When MAB phase AlB₂Mn₂ in #65 is calculated with r²SCAN, the relative increase in magnetic moments upon 1% volume expansion is 2.31 %.
When C₂FeGd in #38 is calculated with r2SCAN+rVV10, the relative increase in magnetic moments upon 1% volume expansion is 0.34 %.
We ran r²SCAN on CuO₆Ru₂ in #136 and found that its relative increase in magnetic moments upon 1% volume expansion is 2.91 %.
When B₃MnTc₂ in #63 is calculated with r²SCAN, the relative increase in magnetic moments upon 1% volume expansion is 1.24 %.